Computed values

Formula	Space group	Theory	Result
Al$_2$Ru$_5$Nb$_2$Ti	P4/mmm, tetragonal	r²SCAN	volume per atom 14.6 Å³/atom
InGa2SbAs2	Imm2	GGA-PBEsol	isotropic shear modulus μ (Hill approximation) 30.70 GPa; polycrystalline Young's modulus (Hill) 78.15 GPa; VRH Poisson's ratio 0.273; Vickers hardness (empirical model) 4.636 GPa; longitudinal acoustic velocity (polycrystalline average) 4.220 km/s; v$_t$ (polycrystal) 2.359 km/s